First-principles data

According to r2SCAN+rVV10, rhombohedral Tl2CaSe2 (space group R-3m) has a density of 6.80 g/cm³, an energy above competing phases of 19 meV/atom and a cohesive energy of 3.63 eV/atom.

At the r2SCAN+rVV10 level, orthorhombic CaIBr (space group Pnma) shows a density of 3.64 g/cm³ and a cohesive energy of 3.77 eV/atom.

At the rev-vdW-DF2 level, tetragonal PbO (space group P4/nmm) shows a density of 8.95 g/cm³ and an energy above competing phases of -192 meV/atom. Experimentally, PbO (P4/nmm) has a density of 9.36 g/cm³ (litharge).

At the DFT (r2SCAN) level, orthorhombic SrZnGeSe4 (space group I222) shows a density of 4.75 g/cm³, an energy above competing phases of 5 meV/atom and a cohesive energy of 3.53 eV/atom.

According to r2SCAN+rVV10, trigonal PtTe (space group P-3m1) has a density of 10.40 g/cm³, a cohesive energy of 4.61 eV/atom and a states at Fermi level of 0.506 per eV per atom.

According to DFT (PBEsol), tetragonal MgCuGe (space group P4/nmm) has a density of 5.49 g/cm³ and a states at Fermi level of 0.29 per eV per atom.

At the r2SCAN+rVV10 level, TlI-type AgCl (space group Cmcm) shows a density of 6.01 g/cm³, an energy above competing phases of 20 meV/atom and a cohesive energy of 2.89 eV/atom. In experiments on AgCl (Fm-3m), the density is 5.56 g/cm³ (single crystal, 293 K) and the cohesive energy is 533.3 kJ/mol (298 K).

At the r2SCAN+rVV10 level, Bi2Te3 (space group Immm) shows a density of 7.42 g/cm³ and a cohesive energy of 2.69 eV/atom. Measurements on Bi2Te3 (R-3m) find a cohesive energy of 2.34 eV per atom (heats of formation). Measurements on Bi2Te3 (hexagonal, R-3m) find a density of 7.859 g/cm³ (298 K).

According to r2SCAN+rVV10, rhombohedral Li2HfI6 (space group R-3) has a density of 5.20 g/cm³, an energy above competing phases of -26 meV/atom and a cohesive energy of 3.27 eV/atom.

According to DFT (r2SCAN), KScH3 (space group Pm-3m) has a density of 2.07 g/cm³, an energy above competing phases of 220 meV/atom, a cohesive energy of 2.72 eV/atom and a states at Fermi level of 0.41 per eV per atom.

At the DFT (r2SCAN) level, tetragonal Sr2Nb2O5 (space group P4/mmm) shows a density of 5.60 g/cm³, an energy above competing phases of 146 meV/atom, a cohesive energy of 6.18 eV/atom and a states at Fermi level of 0.19 per eV per atom.

According to DFT (r2SCAN), tetragonal Ti2ReC (space group I4mm) has a density of 9.20 g/cm³, a cohesive energy of 6.69 eV/atom and a states at Fermi level of 0.82 per eV per atom.

According to DFT (r2SCAN), monoclinic Na4H(OH)3 (space group Cm) has a density of 2.06 g/cm³ and a cohesive energy of 3.21 eV/atom.

According to DFT (r2SCAN), orthorhombic Li2Mg4Ag2Si3 (space group Immm) has a density of 3.53 g/cm³, an energy above competing phases of 80 meV/atom, a cohesive energy of 2.84 eV/atom and a states at Fermi level of 0.11 per eV per atom.

According to DFT (r2SCAN), cubic Mn2VGa (space group Fm-3m) has a density of 6.91 g/cm³, an energy above competing phases of -42 meV/atom, a cohesive energy of 3.80 eV/atom and a states at Fermi level of 0.49 per eV per atom.

According to r2SCAN+rVV10, K2GaAlTe4 (space group I-42m) has a density of 4.50 g/cm³, an energy above competing phases of 1 meV/atom and a cohesive energy of 3.22 eV/atom.

According to DFT (PBEsol), trigonal SrZrWN3 (space group P3m1) has a density of 9.07 g/cm³ and a states at Fermi level of 0.35 per eV per atom.

According to r2SCAN+rVV10, trigonal LaGeI (space group P-3m1) has a density of 5.78 g/cm³, a cohesive energy of 4.54 eV/atom and a states at Fermi level of 0.364 per eV per atom.

According to DFT (r2SCAN), monoclinic Na3Zn2SbO6 (space group C2/m) has a density of 5.21 g/cm³, an energy above competing phases of -14 meV/atom and a cohesive energy of 3.93 eV/atom.

At the DFT (PBE) level, NaCaPt2P2 (space group Imm2) shows a density of 7.25 g/cm³, an energy above competing phases of -14 meV/atom, a cohesive energy of 4.35 eV/atom and a states at Fermi level of 0.49 per eV per atom.

At the DFT (r2SCAN) level, orthorhombic Cd2SnO4 (space group Pbam) shows a density of 7.62 g/cm³, an energy above competing phases of -16 meV/atom and a cohesive energy of 3.94 eV/atom.

According to DFT (r2SCAN), cubic K3Bi (space group Fm-3m) has a density of 3.40 g/cm³, an energy above competing phases of 13 meV/atom and a cohesive energy of 1.71 eV/atom. Measurements on K3Bi (P63/mmc) find a density of 2.98 g/cm³.

According to r2SCAN+rVV10, rhombohedral Sr2Cd2P2Te (space group R-3m) has a density of 5.15 g/cm³, an energy above competing phases of 22 meV/atom and a cohesive energy of 3.40 eV/atom.

According to DFT (r2SCAN), K2BiScTe4 (space group P2/m) has a density of 4.99 g/cm³, an energy above competing phases of 7 meV/atom and a cohesive energy of 3.24 eV/atom.